Simulation summary

Hf4RuCu [P4/mmm] | r2SCAN | L* (CIELAB colour) 76 | CIE a* 2 | yellowness (b*) -1 | CIELAB chroma C* 2